Computed values

Task: estimate the optB88-vdW//rev-vdW-DF2 result for CHOH adsorbed on Mo(110) precovered with 1.1 PhMe per nm² (1.75 nm² surface supercell) (remark: the same calculation in rev-vdW-DF2 missed its lab check on clean surfaces).
Answer: formation energy taking CH4(g), H2O(g) and H2(g) as reference states 1.12 eV

Q: What does HISS give for H_i in the SiO2/Si(001) interface region under −1.5% biaxial strain (1.4 Å into the amorphous SiO2 from interface 1, bonded to 1 Si at charge +1, bonded to 1 O at charge -1, Fermi level at the VBM of Si, against H2 molecules) (remark: one site in one model; not checked against measurements)?
A: The formation energy for a defect charge of +1 is -0.86 eV.

Task: estimate the HISS result for a Ge vacancy near the HfO2/Ge(001) interface (0.5 Å into the Ge from interface 1, the upper (001) face of Ge against HfO2, at a site bonded to 2 Ge + 2 O, Fermi level at the VBM of Ge, against Ge) (remark: one site in one model; includes a wider rearrangement of the stack; not checked against measurements).
Answer: formation energy for a defect charge of 0 0.20 eV and formation energy for a defect charge of -1 1.09 eV

Task: estimate the rev-vdW-DF2 result for Hf(NH)Br4 on Hf/N-terminated HfN(100) (remark: this method missed its lab check).
Answer: formation energy relative to Hf(s), HBr(g), NH3(g) and H2(g) -11.06 eV

Q: What does HISS give for an O vacancy near the interface of HfO2/SiO2 on Si(001) (model 2) (3.7 Å into the amorphous HfO2 from interface 3, the second interface of SiO2 with HfO2, at a site bonded to 3 Hf, Fermi level at the VBM of Si, against O2 molecules) (remark: one site in one model; a lower structure may be missing; not checked against measurements)?
A: The formation energy for a defect charge of +2 is 3.70 eV.

Task: estimate the HISS result for an O vacancy near the interface of amorphous Al2O3 on ZnO(11-20) (4.2 Å into the amorphous Al2O3 from interface 2, at a site bonded to 3 Al, Fermi level at the VBM of ZnO, against O2 molecules) (remark: one site in one model; not converged with the cell's size; a lower structure may be missing; not checked against measurements).
Answer: formation energy for a defect charge of +2 -2.22 eV

Q: What does HSE06 give for Cl_i in a melt-quenched a-InGaZnO4 model, dT/dt = -3 K/ps during the quench (for EF at the CB minimum and ½Cl2 as the reservoir, at the position where Cl settles at charge -1 as chloride, with bond distances to Zn of 2.47, 2.59 and 2.83 Å) (remark: a learned potential made the glass; not checked against measurements; one site in one model; includes a lasting rearrangement of the glass)?
A: The energy of formation for charge state -1 is -0.71 eV.

Q: What does rev-vdW-DF2 give for CC(CF3)O on the (100) surface of rhodium (remark: this method missed its lab check)?
A: The formation energy relative to CH4(g), H2O(g), HF(g) and H2(g) is 4.97 eV.

Q: What does r²SCAN give for interstitial O near the SiO2/Si0.75Ge0.25(001) interface, with the Si0.75Ge0.25 strained to Si (2.4 Å into the amorphous SiO2 from interface 1, bonded to 2 Si at charge 0, bonded to 2 Si at charge -2, Fermi level at the VBM of Si0.75Ge0.25, against O2 molecules) (remark: one site in one model; the defect moves or rebonds away from this site; not checked against measurements)?
A: The formation energy for a defect charge of 0 is 1.23 eV.

Q: What does HSE06 give for C interstitial near the amorphous Al2O3/amorphous InGaZn4O7 interface (5.5 Å into the amorphous Al2O3 from interface 2, bonded to 1 Al + 2 O at charge +2, Fermi level at the VBM of amorphous InGaZn4O7, against graphite) (remark: one site in one model; not converged with the cell's size; not checked against measurements)?
A: The formation energy for a defect charge of +2 is -2.71 eV.

Q: What does optB88-vdW//rev-vdW-DF2 give for the cyclic adsorbate cyclo[CCH2CH2CCHCH2CHCH] on an Ir(100) slab (remark: the same calculation in rev-vdW-DF2 missed its lab check)?
A: The formation energy ΔEf with respect to gaseous CH4 and H2 is 6.34 eV.

Q: What does HSE06 give for interstitial H near the interface of orthorhombic HfO2(100) on amorphous SiO2 (4.0 Å into the orthorhombic HfO2 from interface 2, bonded to 1 O at charge +1, bonded to 3 Hf at charge -2, Fermi level at the VBM of orthorhombic HfO2, against H2 molecules) (remark: one site in one model; its depth differs with its charge; not checked against measurements)?
A: The formation energy for a defect charge of -2 is 11.02 eV.

Q: What does r2SCAN+rVV10//rev-vdW-DF2 give for Al(CH3)2Cp adsorbed on Al-terminated D023-ZrAl3(110) (remark: the same calculation in rev-vdW-DF2 missed its lab check; some starts fell apart, so it may be short-lived)?
A: The formation energy (against Al(CH3)2Cp(g)) is -1.59 eV and the formation energy referenced to solid Al and gas-phase CH4 and H2 is 6.30 eV.

Task: estimate the DD-PBE0 result for O at an interstitial site in amorphous In-Ga-Zn oxide (In:Ga:Zn = 2:3:1 at. ratio) (site hosting a peroxo group at defect charge 0, one O neighboring Ga at 2.09 Å and In at 2.26 and 2.42 Å, its partner In at 2.18 and 2.28 Å, Fermi level at the bottom of the conduction band, with respect to 1/2 O2) (remark: a learned potential made the glass; not checked against measurements, and a related check on crystals missed; one site in one model).
Answer: energy of formation for charge state 0 0.93 eV

Task: estimate the RPBE//rev-vdW-DF2 result for SiBr2CH3 adsorbed on Si-terminated ZrSi2(021) (axes c < a < b) (remark: the same calculation in rev-vdW-DF2 missed its lab check).
Answer: formation energy relative to CH4(g), SiH4(g), HBr(g) and H2(g) -1.43 eV

Task: estimate the r²SCAN result for an interstitial O2 molecule in amorphous In-Zn oxide (In:Zn = 1:5) (at a site beside a void where it rests at charge 0 as a triplet O2 molecule, with O bonded to Zn at 2.33 Å, Zn at 2.38 Å, Zn at 2.41 Å, and O bonded to Zn at 2.23 Å, Zn at 2.45 Å, Fermi level at the conduction band minimum, against O2 gas) (remark: a learned potential made the glass; not checked against measurements, and a related check on crystals missed; without dispersion; one site in one model).
Answer: energy of formation for charge state -1 0.93 eV

Task: estimate the DD-PBE0 result for interstitial O in amorphous In-Ga-O with an In/Ga atomic ratio of 1/1 (at a site where it rests at charge 0 as a peroxide ion, with O bonded to In at 2.17 Å, In at 2.19 Å, and O bonded to Ga at 1.96 Å, Ga at 2.20 Å, In at 2.29 Å, Fermi level at the conduction band minimum, against ½O2) (remark: a learned potential made the glass; not checked against measurements, and a related check on crystals missed; one site in one model; includes a lasting rearrangement of the glass).
Answer: energy of formation for charge state -2 -1.71 eV

Q: What does HSE06 give for V_O close to the interface of SiO2 with unstrained Si0.5Ge0.5(001) (within amorphous SiO2 at 3.1 Å from interface 1, bonded neighbors of site: 2 Si, EF − EV(Si0.5Ge0.5) = 0, vs. molecular O2) (remark: one site in one model; not converged with the cell's size; not checked against measurements)?
A: The formation energy for a defect charge of +2 is 8.81 eV.

Task: estimate the rev-vdW-DF2 result for SiH3SiH2SiH2 adsorbed on Si-terminated IrSi(011) (axes b < a < c) precovered with 4.4 PF3 per nm² (1.57 nm² cell) (remark: this method missed its lab check on clean surfaces).
Answer: formation energy ΔEf with respect to gaseous SiH4 and H2 -0.65 eV

Q: What does HSE06 give for substitutional Al at the Si site near the interface between SiO2 and the polar faces of 4H-SiC (5.9 Å into the 4H-SiC from interface 1, the Si face, (0001), of 4H-SiC against SiO2, at a site bonded to 4 C, Fermi level at the VBM of 4H-SiC, against fcc Al and Si) (remark: one site in one model; a hybrid's energy for a metal is a doubtful reference; not checked against measurements)?
A: The formation energy for a defect charge of 0 is 1.99 eV and the formation energy for a defect charge of -1 is 2.54 eV.

Q: What does HSE06 give for interstitial F in amorphous In-Ga-Zn oxide (In:Ga:Zn = 2:1:1) (mean over 3 sites with 1 In + 1 Ga + 1 Zn around the defect's anion, Fermi level at the conduction band minimum, against ½F2) (remark: a learned potential made the glass; not checked against measurements)?
A: The energy of formation for charge state -1 is -2.97 eV.

Task: estimate the rev-vdW-DF2 result for HCO on Ru(0001) with 5.9 preadsorbed O atoms per nm² (1.02 nm² surface supercell) (remark: this method missed its lab check on clean surfaces).
Answer: formation energy taking CH4(g), H2O(g) and H2(g) as reference states 1.18 eV

Q: What does HISS give for O interstitial near the amorphous HfO2/amorphous InGa3Zn2O8 interface (2.5 Å into the amorphous HfO2 from interface 1, bonded to 2 Hf + 1 O at charge +2, bonded to 3 Hf + 1 Zn at charge -2, Fermi level at the VBM of amorphous InGa3Zn2O8, against O2 molecules) (remark: one site in one model; the defect moves or rebonds away from this site; not checked against measurements)?
A: The formation energy for a defect charge of +1 is -0.60 eV, the formation energy for a defect charge of 0 is 0.88 eV and the formation energy for a defect charge of -1 is 4.35 eV.

Q: What does HSE06 give for an O vacancy near the interface of amorphous ZrO2 on amorphous SiO2 (4.7 Å into the amorphous ZrO2 from interface 2, at a site bonded to 2 Zr, Fermi level at the VBM of amorphous ZrO2, against O2 molecules) (remark: one site in one model; not checked against measurements)?
A: The formation energy for a defect charge of +1 is 2.10 eV and the formation energy for a defect charge of 0 is 6.39 eV.